compound; functional; C-H distance in the transition state (breaking bond) [Å]; magnitude of the transition state's imaginary frequency (rigid slab) [cm-1]; net Bader charge on the adsorbate in the transition state [e]; zero-point correction to the forward barrier [eV]
the reaction (EtCp)* → cyclo[C(CH2CH2)CHCHCHCH]* + H* on Mo(110); rev-vdW-DF2; 1.56; 1029; -1.25; -0.19
H transfer from adsorbed CH2NH to the Ni/Si-terminated NiSi(010) surface (unit cell with b < a < c) to give CHNH* and H*; rev-vdW-DF2; 1.75; 850; -1.37; -0.17